Simulation summary

Within r2SCAN+rVV10, ThZrBi (P4/nmm) is found to have a density of 10.51 g/cm³, an energy above competing phases of 7 meV/atom, a cohesive energy of 5.49 eV/atom and a states at Fermi level of 0.59 per eV per atom.